GGA-PBE gives the ordered Zr0.5Ti0.5N(10-10) surface (space group R-3m, no. 166) (thickness t = 5.3 Å) (remark: doubtful: it includes the strain energy of another functional's geometry) a surface formation energy of 2.73 J m⁻².